- Ba5Ag3 (P63/mcm), La substituting for Ba (14-fold site), 1 in 20: DFT-r2SCAN length of lattice vector a 9.963 Å, lattice parameter c 7.530 Å, average distance from the impurity site to the 14 nearest atoms 3.752 Å, relative change in volume per atom -1.303 %
- orthorhombic vanadium rhodium arsenide (VRhAs) (Pnma, No. 62): DFT-HSE06 theoretical band-gap energy 0.00 eV